Q: What does DFT (r2SCAN) give for an O atom (bonded to 2 In and 2 Zn; 2.69 Å from the defect) at an O vacancy holding two H (charge 0; as two H on metals; the missing O was bonded to 2 Ga and 1 Zn; nearest metals Zn at 1.8 Å, Ga at 2.0 Å, Ga at 2.2 Å, In at 3.6 Å and Zn at 3.7 Å) in amorphous InGaZnO4 quenched at 270 K/ps (remark: such values missed their lab check; a learned potential made the glass; includes a lasting rearrangement of the glass)?
A: The ¹⁷O NMR quadrupolar coupling parameter C_Q is 1.23 MHz and the asymmetry parameter of the nuclear quadrupole interaction is 0.07.